DFT results

Compound; Space group; Case; Theory; Remark; Result
gas-phase ligand-exchange reaction GeH₄ + Al(CH₃)₃ → GeH₃CH₃ + AlH(CH₃)₂; -; -; transition-state theory with Eckart tunneling on PBE0-D3(BJ)//ωB97X-D3(BJ); not checked against measurements; "log10 k at 100 °C (high-pressure limit, k in cm³ molecule⁻¹ s⁻¹) -28.2; log10 k at 200 °C (high-pressure limit, k in cm³ molecule⁻¹ s⁻¹) -25.0; log10 k at 300 °C (high-pressure limit, k in cm³ molecule⁻¹ s⁻¹) -22.9; log10 k at 400 °C (high-pressure limit, k in cm³ molecule⁻¹ s⁻¹) -21.4"
rutile cell of 8 TiO₂ formula units with 2 Ti replaced with La and 2 Li inserted interstitially; -; lowest arrangement found, stress-free, space group Ima2; r²SCAN+rVV10; not checked against measurements; "average length of the bonds to titanium 1.885 Å; minimum Ti bond distance d_min 1.723 Å; effective coordination number of Ti 4.5; largest titanium shift from the ideal position 0.58 Å; average length of the bonds to lanthanum 2.388 Å; minimum La bond distance d_min 2.333 Å"
O vacancy with added H near the amorphous Al₂O₃/amorphous InGaZnO₄ interface; -; z = 5.1 Å into amorphous Al₂O₃, with z = 0 at interface 1; hybrid DFT (HSE06); "one site in one model; a nearby site is lower; a lower state of another sort isn't counted; a lower structure may be missing; the passivant doesn't stay bonded at the defect; binding against interstitial H probably comes from the glass's unlike sites, not an attraction; not checked against measurements"; binding energy (positive if bound) relative to interstitial H 5.2 Å into the amorphous Al₂O₃, Fermi level at mid-gap of amorphous InGaZnO₄ 0.58 eV
cobalt monosilicide; P2₁3; vacant Si site; RPBE; the same calculation in r2SCAN missed its lab check on diffusion in compounds; effective defect formation energy in the stoichiometric compound at 300 °C 1.54 eV
N dangling bond (backed by two Si) near the interface of Si₄O₅N₂ on Si(001); -; 4.6 Å into the amorphous Si4O5N2 from interface 2, total charge 0, reaction: N-H + H′2 → N-H′ + HH′; hybrid DFT (HSE06); "one path at one site in one model; the reactants have a lower arrangement; not checked against measurements"; initial-state energy EIS referenced to the isolated neutral passivated dangling bond and H₂(g) 0.13 eV
(0001) face of 4H-SiC with a single hydrogen atom on every outermost silicon; -; reaction Si-H* + SiMe3(NMe2) → Si-SiMe3* + HNMe2 (SiMe3(NMe2) = (dimethylamino)trimethylsilane), at a gas pressure of 10 Pa, in a 0.98 nm² simulation cell; transition-state theory on ωB97M-V//r²SCAN+rVV10; "r2SCAN+rVV10 missed its lab check on sticking probabilities; on the hexagonally stacked one of this polytype's two terraces"; "log10 of the net rate per site in s⁻¹ at 150 °C, ignoring competing reactions -33.4; log10 of the net rate per site in s⁻¹ at 250 °C, ignoring competing reactions -27.6; log10 of the net rate per site in s⁻¹ at 350 °C, ignoring competing reactions -23.5; log10 of the net rate per site in s⁻¹ at 450 °C, ignoring competing reactions -20.6"
o-ZrO₂ (Pca2₁, polar) with 3.12% of O sites vacant and uncompensated; -; Zr₃₂O₆₂ cell, film with (001) orientation at -2% equibiaxial strain; DFT-PBEsol; not checked against measurements; "lattice parameter a 5.149 Å; cell parameter b 4.951 Å; unit-cell dimension along the c axis 5.125 Å"
amorphous Ga₂O₃ (a-Ga₂O₃); -; "O atom (neighbours Ga at 2.11 Å (which has 5 O), Ga at 2.13 Å (5 O), Ga at 2.24 Å (6 O); H at 0.979 Å; 0.98 Å from the defect) at interstitial H (charge 0; as a hydroxyl; nearest metals Ga at 2.2 Å, Ga at 2.6 Å, Ga at 2.7 Å, Ga at 2.7 Å and Ga at 2.7 Å)"; HSE06 on r²SCAN geometries; "not checked against measurements; a learned potential made the glass; this form is never the stable one in HSE06"; "¹⁷O isotropic hfcc -37.8 MHz; ¹⁷O hyperfine principal value (smallest in magnitude) -26.9 MHz; ¹⁷O hyperfine tensor eigenvalue of second-largest magnitude -27.3 MHz; ¹⁷O hyperfine principal value (largest in magnitude) -59.1 MHz"
a-InZnO (In:Zn = 1:5); -; "O atom (bonded to 4 Zn; 3.19 Å from the defect) at interstitial H (charge +1; as a hydroxyl; nearest metals Zn at 2.5 Å, Zn at 2.5 Å, Zn at 2.6 Å, Zn at 2.7 Å and Zn at 2.8 Å)"; DFT (r2SCAN); "such values missed their lab check; a learned potential made the glass; includes a lasting rearrangement of the glass"; "C_Q (e²qQ/h) of ¹⁷O 3.30 MHz; electric field gradient asymmetry parameter 0.62"
SiF adsorbed on C49 TiSi₂(021) with Si termination (a < c < b setting); -; -; rev-vdW-DF2; -; "adsorbate net charge from Bader charge analysis -0.24 e; ΔΦ_ads at an area of 1.36 nm² per adsorbate 0.08 eV; upper end of the adsorbate's harmonic vibrational spectrum 812 1/cm"
CH₃C(O)NC* dissociation into CH₃CO* and CN* on Rh(111); -; -; r²SCAN+rVV10//rev-vdW-DF2; "the same calculation in rev-vdW-DF2 missed its lab check; the slab's lower magnetic state isn't used"; activation energy from the adsorbed reactant 1.02 eV
wurtzite-structure AlN with 8.33% of its cation sites occupied by Sc; -; (0001) layer, +1% biaxial strain, one quasi-random Al₄₄Sc₄N₄₈ structure, lowest polarization-inversion path found with no constraint on the path, 48 formula units; r²SCAN+rVV10; not checked against measurements; ferroelectric switching barrier 80.0 meV per formula unit
the gas-phase reaction MnCp(CO)2(SMe2) → MnCp(CO)(SMe2) + CO; -; -; ωB97M-V//PBE0-D3(BJ); "this method missed its lab check; unsure, as CCSD(T) disagrees"; "DH_298 (bond dissociation enthalpy) 149.4 kJ mol⁻¹; reaction Gibbs free energy at 298 K and 1 bar 94 kJ mol⁻¹; reaction Gibbs free energy at 500 K and 1 bar 56 kJ mol⁻¹; reaction Gibbs free energy at 700 K and 1 bar 19 kJ mol⁻¹"
interfacial C in the Rh(111)/N-TiN(111) coincidence interface (N-terminated TiN); -; one solute atom per 1.00 nm², with TiN strained -0.4% and -0.4% to fit a 16:13 surface-cell match at 13.9° rotation; DFT (r2SCAN); "not checked against measurements; an idealized interface, with no sites tried inside the TiN; the host has moments that may be an artifact"; surface segregation energy of an interstitial solute from bulk Rh onto the TiN fracture surface (< 0 when bound) -0.20 eV
gaseous MoO(NH2)⁻; -; triplet, anion of: amidooxomolybdenum; PBE0-D3(BJ)//ωB97X-D3(BJ); the singlet is spin-contaminated, so the true gap is probably about twice this; relative electronic energy of the singlet (triplet = 0) 0.28 eV
rutile TiO2 with 1 Ba for Ti and 2 F for O in 16 formula units; -; lowest arrangement found, stress-free, space group P1, the ideal rutile cell's axes a ≤ b; DFT-PBEsol; "the same calculation in PBEsol on the r2SCAN+rVV10 structure missed its lab check; the rutile cell is partly reconstructed; the rutile cell can't hold a distortion that may lower it"; "ion-clamped dielectric constant in the a direction 6.27; optical dielectric constant along the b axis 6.20; optical dielectric constant along the c axis 7.33"
5-fold site on the ScF₃(100) surface; -; reaction Sc(py)2* + 3 F* → Sc vacancy + ScF3(py)2(g) (py = pyridine) at a top Sc atom (originally bonded to 5 F), A = 1.62 nm² per surface cell; HSE06-D3(BJ)//r²SCAN+rVV10; "not checked against measurements; a state may be metastable; the vacancy's form may be peculiar to r2SCAN+rVV10"; etch product desorption energy 5.23 eV
CNb₂P; P6₃/mmc; relaxed using the r2SCAN functional; r²SCAN+SOC + Boltzmann transport with a constant mean free path; the same calculation in r2SCAN missed its lab check; "apparent carrier concentration from the magnitude of the mean Hall coefficient at 295 K 5.03 ×10²² cm⁻³; Hall mobility at 295 K divided by the mean free path in nm 0.990 cm²/Vs"
the gas-phase reaction SiCl3(StBu) → SiCl3(SH) + Me2C=CH2; -; -; transition-state theory on ωB97M(2)//PBE0-D3(BJ); not checked against measurements; "common logarithm of the unimolecular rate coefficient in the high-pressure limit (s⁻¹), 200 °C -6.9; common logarithm of the unimolecular rate coefficient in the high-pressure limit (s⁻¹), 300 °C -3.2; common logarithm of the unimolecular rate coefficient in the high-pressure limit (s⁻¹), 400 °C -0.6"
titanium trialuminide; I4/mmm; Si replacing Al, lowest-energy inequivalent site; optB86b-vdW on r²SCAN geometries; not checked against measurements; solution energy of Si relative to bulk Si and bulk Al -0.23 eV
2H-MoS2 (P63/mmc) with Nb on 4.17% of the Mo sites (7.7×10²⁰ cm⁻³); -; bulk layered crystal, periodic array of neutral dopants, at the undoped r2SCAN+rVV10 lattice, no spin-orbit coupling; r²SCAN on r²SCAN+rVV10 geometries; not checked against measurements; "energy of the conduction valley at K relative to the band edge (undoped host) 0.064 eV; change on doping in the energy of the conduction valley at K relative to the band edge 0.025 eV"
gas-phase ligand-exchange reaction Ga(CH₃)₃ + AlCl₃ → Ga(CH₃)₂Cl + Al(CH₃)Cl₂; -; -; r²SCAN-D4//ωB97X-D3(BJ); not checked against measurements; enthalpy of reaction at 298 K -14.2 kJ mol⁻¹
aluminum nitride; -; Si replacing Al, most stable configuration of each charge state; DFT (r2SCAN); not checked against measurements; "minimum eigenvalue of the elastic dipole tensor P(q = +1), electron chemical potential at the VBM (positive for a defect that expands the host) -8.0 eV; second-largest principal value of the elastic dipole tensor Pij at q = +1 with the Fermi level at the valence band edge (positive sign for expansion) -8.0 eV; highest principal component of the elastic dipole tensor, P_max (charge state +1, Fermi level at the valence band maximum, positive for expansion of the host) 2.1 eV"
gas-phase reaction Nb(N(CH3)2)5 → Nb(CH3NCH2)(N(CH3)2)3 + HN(CH3)2; -; -; r²SCAN-D4//PBE0-D3(BJ); not checked against measurements; reaction enthalpy at 298 K 81.9 kJ mol⁻¹
reaction of Ga(C₂H₅)₃ with HCOOH to form Ga(C₂H₅)₂(HCOO) and C₂H₆ in the gas phase; -; -; ωB97M-V//ωB97X-D3(BJ); -; "enthalpy of reaction at 298 K -165.7 kJ mol⁻¹; reaction Gibbs free energy (T = 100 °C, p = 1 bar) -153.7 kJ mol⁻¹; reaction Gibbs free energy (T = 200 °C, p = 1 bar) -151.0 kJ mol⁻¹; reaction Gibbs free energy (T = 300 °C, p = 1 bar) -148.3 kJ mol⁻¹; reaction Gibbs free energy (T = 400 °C, p = 1 bar) -145.6 kJ mol⁻¹"
gas-phase dissociation AuCl(PMe3)⁻ (in loosely held pieces) → Au(PMe3) + Cl⁻; -; -; ωB97M-V//ωB97X-D3(BJ); "not checked against measurements; the ion is at best metastable; a dipole-bound anion wouldn't show in this basis"; 0 K dissociation energy 0.56 eV
wurtzite-structure AlN with 16.7% of its cation sites occupied by Lu; -; (0001) film, εxx = εyy = +1%, single SQS cell (Al₄₀Lu₈N₄₈); DFT (LDA); not checked against measurements; piezoelectrically stiffened longitudinal sound velocity along the c axis 7.90 km/s
gaseous SnF3Cl; -; name: chlorotrifluorotin; ωB97X-D3(BJ); -; "zero-point vibrational energy 0.202 eV; lowest harmonic vibrational wavenumber 125 1/cm; ω_max (harmonic) 682 1/cm"
dissociation of adsorbed W(CH₃)₂ into adsorbed W(CH₂)(CH₃) and H on W(110); -; -; harmonic transition-state theory on RPBE//rev-vdW-DF2; -; "log10(kf/s⁻¹) at 200 °C 9.6; log10(kf/s⁻¹) at 300 °C 10.2; log10(kf/s⁻¹) at 400 °C 10.7; log10 of the backward rate constant in site⁻¹ s⁻¹ at 300 °C and unit coverages 9.0"
amorphous 10:1:1 indium-gallium-zinc oxide; -; "O atom (of a hydroxyl; neighbours In at 2.18 Å (which has 5 O), In at 2.19 Å (5 O); H at 0.982 Å; 0.98 Å from the defect) at interstitial H (charge +1; as a hydroxyl; nearest metals In at 2.6 Å, In at 2.6 Å, In at 3.0 Å, In at 3.1 Å and In at 3.2 Å)"; LAK with a full core hole on r²SCAN geometries; "such values missed their lab check; a learned potential made the glass; includes a lasting rearrangement of the glass"; "O K-edge absorption onset shift relative to the same atom without the defect 2.09 eV; shift of the intensity-weighted mean energy of the O K-edge absorption vs. the same atom with the defect absent 1.21 eV"
amorphous InGaZnO4 of low density (4.75 g/cm³); -; "Zn atom (bonded to 4 O and 1 H; to 5 O without the defect; 1.92 Å from the defect) at an O vacancy holding two H (charge +2; as one H on metal and a hydroxyl; the missing O was bonded to 2 In, 1 Ga and 1 Zn; nearest metals Zn at 2.0 Å, Ga at 2.1 Å, In at 2.6 Å, In at 2.7 Å and Ga at 3.3 Å)"; HSE06 on r²SCAN geometries; "such values missed their lab check; a learned potential made the glass"; ⁶⁷Zn quadrupole coupling constant (C_Q) -11.5 MHz
the reactant complex of the gas-phase ligand exchange Al(CH3CH(CH3)O)(CH3)2 + SiH3N(CH3)2 → Al(CH3CH(CH3)O)(N(CH3)2)(CH3) + SiH3CH3; -; singlet; PBE0-D3(BJ)//ωB97X-D3(BJ); not checked against measurements; enthalpy change from the free reactants at 298 K -108.2 kJ mol⁻¹